Calculated properties

Crystal & Symmetry & System & Theory & Result \\
\hline
CsPCl$_{6}$ & C2/c & - & r2SCAN+rVV10 & average volume per atom 26 A^3/atom \\
PbP$_{2}$O$_{7}$ & P2$_{1}$2$_{1}$2$_{1}$ & compare: mixture & LDA & calculated E$_{g}$ (LDA) 1.93 eV \\
RbK2As & Fm-3m, No. 225 & - & HSE06 & calculated bandgap 1.5 eV \\
Th2Sb3Se & P4mm & - & PBEsol & line resistivity at 8 nm linewidth and 300 K (square cross-section) 32.0 micro-ohm cm \\
AcCuCdSe$_{3}$ & Cmcm & - & r²SCAN & calculated bandgap 1.2 eV \\
Li$_{2}$AgBiBr$_{6}$ & C2 & - & r2SCAN+rVV10 & ρ 4.97 g/cm³; energy above the lowest-energy combination of other phases 6 meV per atom; energy of cohesion 2.89 eV atom⁻¹ \\
Na2TeO3 & P21/c & - & r2SCAN+rVV10 & calculated minimum vertical gap between the valence and conduction bands 3.40 eV \\
KS$_{2}$Cl$_{7}$ & P$\bar{1}$ & - & LDA & TD-DFT optical penetration depth δ$_{p}$ at λ = 30.4 nm 179.6 nm; TD-DFT optical penetration depth δ$_{p}$ at λ = 58.4 nm 11.2 nm; TDDFT reflectance at 30.4 nm 0.36 %; TDDFT reflectance at 58.4 nm 7.1 %; α⁻¹(30.4 nm)/α⁻¹(58.4 nm) 16.1 \\